Simulation summary

DFT (r2SCAN) predicts that cubic Cu3SbS4 (P-43m) has a lattice constant a of 5.371 Å.